Simulation summary

r2SCAN+rVV10 run on β-Ga2O3 (010) surface without adsorbates, surface O atom (bonded to Ga, and to Si of the adsorbate; 1.2 Å above the adsorbate-free surface's top heavy atom) beside reacted Si2Cl6 (split into Cl4Si2 (on O) and 2 × Cl (on Ga)), coverage 0.73 per nm² (remark: the surface is metastable, as it has a lower form; other products may be lower) finished: bond length O-Ga = 1.79 Å, bond length O-Si (to the adsorbate) = 1.60 Å